Formula & Case & Method & Remark & Shear DW energy (FK model) [eV/nm] & Tensile domain wall energy γDW from the Frenkel-Kontorova model [eV/nm] & Tensile DW width (FK model) [nm] \\
\hline
bilayer of H-WSeTe (Te-W-Se from the bottom) on H-WSeTe (Se-W-Te from the bottom) sliding from AbA BcB to AbA CaC stacking & stacking written from the bottom layer up, anion sites capitalized & rev-vdW-DF2 & not checked against measurements; sensitive to the choice of valence shells & 0.916 & 1.417 & 6.23 \\